According to r2SCAN+rVV10, a surface Ge atom (bonded to 3 Ge, and to C of the adsorbate; 0.5 Å below the adsorbate-free surface's top heavy atom; one of 2 alike) beside intact adsorbed C2H4 on bare Ge(100) in the p(2×2) buckled-dimer reconstruction (surface concentration Γ = 0.78 nm⁻²) has a minimum Ge–Ge bond length of 2.45 angstrom, a longest Ge-Ge bond distance of 2.46 angstrom and a Ge(surface)-C(adsorbate) bond distance of 2.03 angstrom.